DFT results

Compound; Space group; Case; Functional; Remark; Result
CV₂; #164; Y at the vanadium position (Y_V), 1 in 18; DFT-r2SCAN; -; "unit-cell parameter a 2.917 angstrom; c 4.566 angstrom; average of the 3 shortest interatomic distances from the doping site 2.278 angstrom; relative change in volume per atom 4.301 %"
Nb₂Ru₃Sn₂; #160; -; DFT-r2SCAN; -; "unit-cell parameter a 4.443 angstrom; c 21.56 angstrom"
Nb8In; I4/mmm; -; DFT-r2SCAN; -; "unit-cell parameter a 9.907 angstrom; c 3.384 angstrom; crystal density 8.581 g/cm³; mean nearest-neighbor separation 2.838 angstrom; shortest nearest-neighbor distance 2.783 angstrom"
AgScSe₄Sn₂; #10; Co at the Ag position (Co_Ag), 1 in 4; DFT-r2SCAN; doubtful: the cells may differ in a second way, such as a distortion that only some of them made, so their differences needn't come from the stated change; "unit-cell parameter a 7.101 angstrom; b-axis length 4.042 angstrom; c 7.283 angstrom; average of the 6 shortest interatomic distances from the doping site 2.832 angstrom; relative change in volume per atom 0.307 %"
GeSi₃; #157; -; DFT-r2SCAN; -; "unit-cell parameter a 6.698 angstrom; c 6.396 angstrom"
Mg3Pb12TeS11Se3; Cm; -; DFT-HSE06; -; "unit-cell parameter a 7.235 angstrom; b-axis length 12.52 angstrom; c 17.44 angstrom"
B₂Mg₂Rh₅V; #127; Ta at the vanadium position (Ta_V), 1 in 4; DFT-r2SCAN; -; "unit-cell parameter a 9.421 angstrom; c 2.902 angstrom; average of the 10 shortest interatomic distances from the doping site 2.678 angstrom; relative change in volume per atom 1.334 %"
Al₄Ca₂Ga₃Zn; #115; Sn at the Ga position (Sn_Ga) (4-fold site), 1 in 12; DFT-r2SCAN; -; "unit-cell parameter a 4.278 angstrom; c 10.94 angstrom; average of the 4 shortest interatomic distances from the doping site 2.700 angstrom; relative change in volume per atom 1.376 %"